DFT results

At the RPBE//rev-vdW-DF2 level, the reaction Ru(C2H5)Cp(CO)2* → Ru(C2H5)Cp(CO)* + CO* on Ru(10-15) precovered with 8.9 CO per nm² (in-plane cell area 1.69 nm²) (remark: any barrier to entering the layer is left out) shows an apparent activation barrier, referenced to the gas-phase reactant of 2.47 eV.
At the rev-vdW-DF2 level, the surface reaction HCOOH_ads → COOH_ads + H_ads on Mo(110) with 10.7 × 10¹⁴ cm⁻² of preadsorbed CO (in-plane cell area 1.12 nm²) (remark: this method missed its lab check on clean surfaces' barriers; the barrier may be too high, as the path starts above the reactants' lowest state; any barrier to entering the layer is left out) shows an apparent activation barrier, referenced to the gas-phase reactant of 0.16 eV.
According to rev-vdW-DF2, hydrogen loss from adsorbed (CH3)2NNH2 ((CH3)2NNH2* → CH3N(CH2)NH2* + H*) on the Ir(111) slab carrying 1.9 preadsorbed C5H4Me groups per nm² (in-plane cell area 1.61 nm²) (remark: this method missed its lab check on clean surfaces' barriers; any barrier to entering the layer is left out) has an apparent activation barrier, referenced to the gas-phase reactant of -0.53 eV.